When a neutral Si-site vacancy in hexagonal pentatitanium trisilicide (32-atom host supercell, Si-rich regime) is calculated with PBEsol, the ΔE_f is 4.17 eV.
When rhombohedral Li₂TaNbO₆ in R3, #146 is calculated with PBEsol, the maximum zone-centre vibrational frequency of the computational cell is 892.0 1/cm and the energy of mixing ΔE_mix (reference states: LiTaO₃ and LiNbO₃, both in space group R3c) is 1.800 meV/atom.
When the (110) surface plane of zinc-blende SiGe (15.9 Å layer with hydrogen surface passivation) is calculated with r2SCAN, the EA is 3.46 eV.
When tetragonal Cs₂CdCl₂F₂ in I4/mmm, #139 is calculated with PBE, the D_calc is 3.778 g cm⁻³, the mean NN distance is 2.521 Å, the a-axis length is 5.426 Å, the unit-cell parameter c is 14.54 Å, the mean shortest distance from Cl to any other atom is 2.713 Å and the mean shortest distance from F to any other atom is 2.190 Å.
We ran PW91 on a neutral Be-on-Al antisite in monoclinic Be₄CuAl in Cm, #8 (36-atom supercell at -4.5% (110) epitaxial strain) and found that its N(E) within ~0.4 eV of E_F is 0.159 states/eV per atom.
When the (110) surface plane of cubic PtInGa in F4̄3m, #216 (4.4 Å thick layer) is calculated with PBE, the mean NN distance is 2.584 Å, the distance between the top and bottom atomic planes of the slab is 3.008 Å and the minimum distance between any two atoms is 2.486 Å.
When monoclinic LiBiBr₄ in C2/m, #12 is calculated with PBE+D3(BJ), the a-axis length is 12.84 Å, the lattice constant b is 4.048 Å, the unit-cell parameter c is 6.931 Å, the D_calc is 4.997 g cm⁻³, the mean NN distance is 2.780 Å and the β (conventional cell) is 98.84 degrees.
When the (100) surface plane of tetragonal GeSi₅ in I4̄m2, #119 (5.8 Å layer with hydrogen surface passivation) is calculated with HSE06@PBE, the EA is 3.00 eV.